First-principles data

Q: What does transition-state theory on r²SCAN+rVV10 give for one Kr atom in amorphous Ta2O5 (at one cell's bottleneck, in a ring of 6 Ta and 6 O atoms, centred 1.66 Å from the nearest atom of the undisturbed glass, closest contact Kr to O 2.50 Å) (remark: not checked against measurements; a learned potential made the glass; bonds of the glass change; one of the path's saddles is unconfirmed, so the barrier may be too low; uncertain by an order of magnitude or more; a real film may be far more permeable)?
A: The log10 of the permeability in mol/(m s Pa) (that cell's, dilute gas, 25 °C) is -93.3, the log10 of the permeability in mol/(m s Pa) (that cell's, dilute gas, 200 °C) is -64.1 and the log10 of the permeability in mol/(m s Pa) (that cell's, dilute gas, 400 °C) is -49.3.

Q: What does transition-state theory on r²SCAN+rVV10 give for one NH3 molecule in amorphous GeO2 (at one cell's bottleneck, in a ring of 9 Ge and 9 O atoms, centred 2.01 Å from the nearest atom of the undisturbed glass, closest contact H to O 2.07 Å) (remark: not checked against measurements; a learned potential made the glass; may hold only below about 10^-8 Pa; a lower path may be missing; uncertain by an order of magnitude or more; a real film may be far more permeable)?
A: The log10 of the permeability in mol/(m s Pa) (that cell's, dilute gas, 25 °C) is -18.8.